DFT results

Formula, Symmetry, Method, Log moment slope with log volume, Hydrostatic bulk modulus [GPa]
NiFeSi2, Cm, r²SCAN, 4.64, 202